Computed values

amorphous In-Ga-Zn oxide (In:Ga:Zn = 2:2:1), 28 Ga atoms, defect-free, quenched sample 4
functional: DFT-r2SCAN
remark: such values missed their lab check; a learned potential made the glass
mean size of the quadrupole coupling C_Q of ⁷¹Ga (over all): 16.4 MHz
mean size of the quadrupole coupling C_Q of ⁷¹Ga (over the 21 bonded to 4 O): 16.9 MHz
mean size of the quadrupole coupling C_Q of ⁷¹Ga (over the 7 bonded to 5 O): 14.8 MHz

freestanding Ga2O3 membrane with (100) faces and 6 cation layers, taken from the β polymorph (C2/m), orientation referred to a 12.2 Å × 3.0 Å × 5.8 Å cell, 2×1 periodic cell, after adsorption of 1 NH3 per 35 Å² on each face
functional: r2SCAN on r2SCAN+rVV10 geometries
remark: not checked against measurements; sensitive to the arrangement of H
magnitude of the difference between its faces' vacuum levels: 0.00 eV

reaction AlH2(iPr-amd)* → AlH2* + iPr-amd* on Al/Co-terminated CoAl(110), iPr-amd: N,N'-diisopropylacetamidinate
functional: harmonic transition-state theory on optB88-vdW//rev-vdW-DF2
remark: the same calculation in rev-vdW-DF2 missed its lab check on barriers; only an estimate, as no saddle converged; further bonds break past the saddle
log10 of the forward rate constant in s⁻¹ (200 °C): -22.7
log10 of the forward rate constant in s⁻¹ (300 °C): -16.4
log10 of the forward rate constant in s⁻¹ (400 °C): -12.0
log10 of the backward rate constant in s⁻¹ (300 °C, per site at unit coverages): -3.4
log10 of the reaction probability per collision from the gas (300 °C): -1.4

CH3C(CH2)OH(ads) → CH3C(CH)OH(ads) + H(ads) on the Cu(111) surface
functional: harmonic transition-state theory on rev-vdW-DF2
remark: this method missed its lab check on barriers
log10 of the forward rate constant in s⁻¹ (200 °C): 0.7
log10 of the forward rate constant in s⁻¹ (300 °C): 2.8
log10 of the forward rate constant in s⁻¹ (400 °C): 4.3
log10 of the backward rate constant in s⁻¹ (300 °C, per site at unit coverages): 6.2
log10 of the reaction probability per collision from the gas (300 °C): -8.5